First-principles data

1. C$_{15}$H$_{11}$NS (#36): r²SCAN+rVV10 mean Bader basin volume (C) 11.1 Å³, mean Bader basin volume (H) 6.4 Å³, mean Bader basin volume (N) 11.4 Å³, mean Bader basin volume (S) 25.3 Å³